Task: estimate the HSE06 hybrid DFT result for Sc2AgAuSn2S8 [Imm2].
Answer: energy relative to the composition-weighted average of ScAgSnS4 and ScAuSnS4 in their Imma forms 0.339 meV per atom